| Compound | Symmetry | System | Method | Remark | Result |
|---|---|---|---|---|---|
| Ir2Rh | - | (001) film, about 11 Å thick, with Ag for the outermost Rh | HSEsol | - | calculated band gap 0.00 eV |
| Ba2ZnN2 | I4/mmm | neutral Ba interstitial, 25-atom cell | r²SCAN | - | largest shift of a host atom 0.634 Å |
| hexagonal Ti6PtSn2 | P-62m | point defect Cd_Sn, on 1 of 6 sublattice sites | rMS-RPBEl | doubtful | substitution energy 1.48 eV |
| monoclinic La3InO3 | C2/m | - | PBEsol | doubtful: it relaxed to a cell whose proportions differ from the given one's by over 8% | density of states within about 0.4 eV of the Fermi level 0.319 states/eV per atom |
| tetragonal Hf5Te4 | I4/m | point defect I_Te, on 1 of 12 sublattice sites | r²SCAN | - | density of states within about 0.4 eV of the Fermi level 0.524 states/eV per atom |
| monoclinic TiAl2Cl8 | C2/c | point defect V_Al×, 44 atoms per supercell | r2SCAN+D3(BJ) | - | mean outward shift of the defect site's first shell of neighbours 0.266 Å; largest shift of a host atom 1.452 Å |
| CoPdZnO4 | Imma | Al substituting for Zn, 1 in 4 | r²SCAN | - | density of states within about 0.4 eV of the Fermi level 0.263 states/eV per atom; spin polarisation near the Fermi level -43.13 %; net spin moment of the cell 7.332 μB; largest spin moment on one atom 2.718 μB |
| monoclinic Ca4Bi4O8I3Br | Cm | - | r²SCAN | - | hole mass (harmonic mean over directions) 1.527 m_e |